GGA-PBEsol predicts that Co2PtNi2 (I4/mmm) has a K0 of 243 GPa.